Computed values

monolayer H-MoTe2 on a polar monolayer of α-In2Se3-type Ga2S3, 1×1 on 1×1 cells, the polar layer strained to fit, as the polar layer's dipole switches from away from H-MoTe2 to toward it
functional: rev-vdW-DF2
remark: not checked against measurements; sensitive to the choice of valence shells
energy change per unit area: 1.93 meV Å⁻²

GaS monolayer on a polar α-In₂Se₃ monolayer, 2×2 on √3×√3 cells, rotated by 30°, the polar layer strained to fit, as the polar layer's dipole switches from away from GaS to toward it
functional: rev-vdW-DF2
remark: not checked against measurements; sensitive to the choice of valence shells
energy change per unit area: 0.65 meV Å⁻²

single GaSe sheet on a polar monolayer In₂Te₃ substrate of the α-In₂Se₃ structure type, 2×2 on √3×√3 cells, rotated by 30°, the polar layer strained to fit, as the polar layer's dipole switches from away from GaSe to toward it
functional: rev-vdW-DF2
remark: not checked against measurements; sensitive to the choice of valence shells
energy change per unit area: 0.68 meV Å⁻²